Simulation summary

Calculations on TaBe8Sn7As16 in I-4 with r2SCANh yield a density of 5.38 g/cc and a signed distance to the hull of all other phases (positive above) of 68 meV atom⁻¹.